1. c-elemental silicon, pair made of the F interstitial and the F interstitial (F(i)–F(i)), 0 charge state, C_2h symmetry: RPBE at r2SCAN's lattice (remark: further local modes may be missing) bond length F-Si (the 2nd shortest at the defect, 64-site cell, one k-point) 1.789 Å, bond length F-Si (the shortest at the defect, 64-site cell, one k-point) 1.789 Å